Crystal	System	Theory	Remark	Result
the gas-phase abstraction Ru(cymene)(chd) + CH3 → Ru(cyclo[C(CH(CH2)(CH3))CHCHC(CH3)CHCH])(chd) + CH4	chd: 1,3-cyclohexadiene, cymene: p-cymene	r2SCAN-D4//ωB97X-D3(BJ)	the same calculation in ωB97M-V missed its lab check on transition metals' reaction enthalpies	reaction enthalpy at 298 K -18.1 kJ/mol
reaction of Mo(CH2CHCH2)4 with SiH4 to form Mo(CH2CHCH2)3(SiH3) and CH3CHCH2 in the gas phase	-	r2SCAN-D4//ωB97X-D3(BJ)	not checked against measurements	reaction enthalpy at 298 K 6.6 kJ/mol
vapor-phase exchange reaction [Ir(hfac)(CO)2] + AlCl3 → IrCl(CO)2 + [Al(hfac)Cl2]	hfac: hexafluoroacetylacetonate	ωB97M-V//ωB97X-D3(BJ)	not checked against measurements	reaction enthalpy at 298 K -18.1 kJ/mol; Gibbs energy of reaction at 100 °C and 1 bar -25.4 kJ/mol; Gibbs energy of reaction at 200 °C and 1 bar -27.0 kJ/mol; Gibbs energy of reaction at 300 °C and 1 bar -28.6 kJ/mol; Gibbs energy of reaction at 400 °C and 1 bar -30.1 kJ/mol
the gas-phase protolysis Ta(OH)3Cl2 + H2O → Ta(OH)4Cl + HCl	-	r2SCAN-D4//ωB97X-D3(BJ)	the same calculation in ωB97M-V missed its lab check on transition metals' reaction enthalpies	reaction enthalpy at 298 K 8.7 kJ/mol
the gas-phase protolysis CrO2Cl2 + (CH3)2NNH2 → CrO2(CH3N(CH3)NH)Cl + HCl	-	ωB97M-V//ωB97X-D3(BJ)	this method missed its lab check on transition metals' reaction enthalpies	reaction enthalpy at 298 K -45.5 kJ/mol; Gibbs energy of reaction at 100 °C and 1 bar -32.0 kJ/mol; Gibbs energy of reaction at 200 °C and 1 bar -28.4 kJ/mol; Gibbs energy of reaction at 300 °C and 1 bar -24.9 kJ/mol; Gibbs energy of reaction at 400 °C and 1 bar -21.6 kJ/mol
the gas-phase insertion AlF3 + SiHCl → Al(SiHClF)F2	-	PBE0-D3(BJ)//ωB97X-D3(BJ)	-	reaction enthalpy at 298 K -164.1 kJ/mol
gas-phase oxidative addition of HCl to Mo(CH2CHCHCH2)2 to form MoH(CH2CHCHCH2)2Cl	-	ωB97M-V//ωB97X-D3(BJ)	this method missed its lab check on transition metals' reaction enthalpies; a species has a lower, rearranged form	reaction enthalpy at 298 K -164.3 kJ/mol; Gibbs energy of reaction at 100 °C and 1 bar -102.0 kJ/mol; Gibbs energy of reaction at 200 °C and 1 bar -85.1 kJ/mol; Gibbs energy of reaction at 300 °C and 1 bar -68.1 kJ/mol; Gibbs energy of reaction at 400 °C and 1 bar -51.1 kJ/mol
gas-phase insertion Co(tmeda)Cl2 + SiF2 → Co(SiClF2)(tmeda)Cl	tmeda: tetramethylethylenediamine	PBE0-D3(BJ)//ωB97X-D3(BJ)	the same calculation in ωB97M-V missed its lab check on transition metals' reaction enthalpies	reaction enthalpy at 298 K -134.7 kJ/mol
exchange reaction Si(OCH3)4(g) + AlCl3(g) → SiCl(OCH3)3(g) + Al(CH3O)Cl2(g)	-	CCSD(T)//ωB97X-D3(BJ)	not checked against measurements	reaction enthalpy at 298 K 27.6 kJ/mol
gas-phase reaction Hf(CH3O)(MeCp)2(CH3) + cyclo[NHSiH2NHSiH2] → Hf(NHSiH2NHSiH2(cyclo[C(CH3)CHCHCHCH]))(CH3O)(MeCp)(CH3)	second reactant: a molecular model of a silazane ring of two Si; surface modeled: silicon nitride	PW6B95-D3(BJ)//ωB97X-D3(BJ)	not checked against measurements; the new group bends back onto the metal, which a surface may not allow; a structure keeps a stray imaginary mode	reaction enthalpy at 298 K 18.0 kJ/mol
the gas-phase ligand exchange BCl(CH3)2 + Al(CH3)3 → B(CH3)3 + Al(CH3)2Cl	-	r2SCAN-D4//ωB97X-D3(BJ)	not checked against measurements	reaction enthalpy at 298 K -77.1 kJ/mol
the gas-phase protolysis RhCl3F3 + HCl → RhCl4F2 + HF	-	CCSD(T)//ωB97X-D3(BJ)	the same calculation in ωB97M-V missed its lab check on transition metals' reaction enthalpies; a large T1 diagnostic; a ground state's spin is unsure; a species has a lower, rearranged form	reaction enthalpy at 298 K -75.2 kJ/mol
the gas-phase protolysis ReF6 + CH3CH(CH3)OH → Re(CH3CH(CH3)O)F5 + HF	-	PW6B95-D3(BJ)//ωB97X-D3(BJ)	the same calculation in ωB97M-V missed its lab check on transition metals' reaction enthalpies; strong spin-orbit coupling is left out	reaction enthalpy at 298 K -63.1 kJ/mol
gas-phase activation of GeH4 by Rh(Me-amd)(CO) to give the oxidative addition product RhH(Me-amd)(GeH3)(CO)	Me-amd: N,N'-dimethylacetamidinate	PBE0-D3(BJ)//ωB97X-D3(BJ)	the same calculation in ωB97M-V missed its lab check on transition metals' reaction enthalpies	reaction enthalpy at 298 K -157.8 kJ/mol
gas-phase conversion of Rh(OH)2Cl to Rh(OH)3 via protonolysis by H2O with release of HCl	-	ωB97M-V//ωB97X-D3(BJ)	this method missed its lab check on transition metals' reaction enthalpies	reaction enthalpy at 298 K 70.8 kJ/mol; Gibbs energy of reaction at 100 °C and 1 bar 79.1 kJ/mol; Gibbs energy of reaction at 200 °C and 1 bar 81.1 kJ/mol; Gibbs energy of reaction at 300 °C and 1 bar 82.9 kJ/mol; Gibbs energy of reaction at 400 °C and 1 bar 84.5 kJ/mol
reaction of ReCl5 with SiH4 to form Re(SiH3)Cl4 and HCl in the gas phase	-	CCSD(T)//ωB97X-D3(BJ)	not checked against measurements; strong spin-orbit coupling is left out	reaction enthalpy at 298 K 24.9 kJ/mol